At the r2SCAN level, monoclinic PdPt2Ge4 [C2/m] shows a plasma frequency of 4.75 eV, a rms Fermi velocity of 6.97 ×10⁵ m/s, a resistivity times mean free path of 16.7 ×10⁻¹⁶ Ω m², a lowest plasma frequency of 3.52 eV, a highest plasma frequency of 5.58 eV and a resistivity times mean free path along best axis of 12.6 ×10⁻¹⁶ Ω m².
At the r2SCAN+rVV10 level, orthorhombic Li2SbBr6 [Pnnm] shows a states at Fermi level with spin-orbit coupling of 0.21 per eV per atom.
At the r2SCAN+rVV10 level, monoclinic Rb2Li2CaBr6 [C2/m] shows a nearest neighbours (Li–Br) of 2.37 Å, a nearest neighbours (Ca–Br) of 2.86 Å and a nearest neighbours (Rb–Br) of 3.40 Å.
According to r2SCAN+rVV10 shifted to the HSE06 gap, monoclinic NaTlBeF4 [P21/m] has an onset of direct absorption at 1 per μm of 6.07 eV, a calculated onset above band gap of 0.15 eV, an onset of direct absorption at 10 per μm of 6.15 eV, a direct absorption at 589 nm of 0.00 per μm and an efficiency of an ideal solar cell 0.5 μm thick by direct absorption of 0.0 %.
At the r2SCAN level, tetragonal ordered SrZn2Sn0.5Si1.5 [P-4m2] shows an electrons per atom (filled shells, Zn 3d) of 10, a band centre from the Fermi level (filled shells, Zn 3d) of -7.94 eV, an electrons per atom (filled shells, Sn 5s) of 1.6, a band centre from the Fermi level (filled shells, Sn 5s) of -7.71 eV, an electrons per atom (filled shells, Sn 5p) of 3.4 and a band centre from the Fermi level (filled shells, Sn 5p) of -3.52 eV.
At the r2SCAN level, SrPt2Si2 [P4/nmm] shows an elastic constant (C11) of 196 GPa, an elastic constant (C12) of 64.3 GPa, an elastic constant (C13) of 107 GPa, an elastic constant (C33) of 180 GPa, an elastic constant (C44) of 66.7 GPa and an elastic constant (C66) of 17.2 GPa.
At the r2SCAN+rVV10 level, trigonal La3AsTe2 [P-3m1] shows an elastic constant (C11) of 107 GPa, an elastic constant (C12) of 33.1 GPa, an elastic constant (C13) of 51.7 GPa, an elastic constant (C33) of 88.5 GPa, an elastic constant (C44) of 53.7 GPa and an elastic constant (C14) of 24.5 GPa.
According to r2SCAN, orthorhombic Sc6Ni2Sb [Immm] has a mean Bader charge (Sc) of 1.13 e, a mean Bader charge (Ni) of -2.31 e and a mean Bader charge (Sb) of -2.17 e.
At the r2SCAN level, hexagonal Hf3CoPd2Zn3 [P-62m] shows a reflectance (450 nm) of 49 %, a reflectance (550 nm) of 48 %, a reflectance (633 nm) of 52 % and a reflectance (650 nm) of 54 %.
According to r2SCAN, La3PtCu3 [Imm2] has a unscreened plasma energy of free electrons of 3.33 eV, a least unscreened plasma energy over polarisations of 3.02 eV, a lowest plasmon of 11.59 eV, a plasmonic quality −ε1/ε2 at 633 nm of 0.47, a sunlight absorbed by an opaque piece of 39 % and a daylight through a 10 nm film of 38 %.
According to r2SCAN, hexagonal Mg3NiIr2In3 [P-62m] has a states at the Fermi level per eV per atom of its element (Ni 3d) of 0.48, a states at the Fermi level per eV per atom of its element (Ir 5d) of 0.43, a states at the Fermi level per eV per atom of its element (In 5s) of 0.080 and a states at the Fermi level per eV per atom of its element (In 5p) of 0.42.
According to r2SCAN, Ca2ScRh7P3 [I-4m2] has a mean Bader basin volume (Ca) of 12.2 Å³, a mean Bader basin volume (Sc) of 9.6 Å³, a mean Bader basin volume (Rh) of 18.4 Å³ and a mean Bader basin volume (P) of 15.7 Å³.
At the r2SCAN level, tetragonal Hf(P2S6)2 [I41/a] shows a volume of 23.7 Å³/atom.
At the r2SCAN level, hexagonal YAgIn [P-6m2] shows an electrons per atom (filled shells, Y 4d) of 2.0, a band centre from the Fermi level (filled shells, Y 4d) of -2.13 eV, an electrons per atom (filled shells, Ag 4d) of 9.7, a band centre from the Fermi level (filled shells, Ag 4d) of -5.21 eV, an electrons per atom (filled shells, In 5s) of 1.2 and a band centre from the Fermi level (filled shells, In 5s) of -5.96 eV.
According to r2SCAN, tetragonal TlCu2MnS4 [I-42m] has an interband ε2 (3 eV) of 5.1 and an interband ε2 (5 eV) of 5.1.
According to r2SCAN, trigonal TaCr3Al2C2 [P3m1] has a states at the Fermi level per eV per atom of its element (Ta 5d) of 0.47, a states at the Fermi level per eV per atom of its element (Cr 3d) of 0.99, a states at the Fermi level per eV per atom of its element (Al 3p) of 0.12 and a states at the Fermi level per eV per atom of its element (C 2p) of 0.11.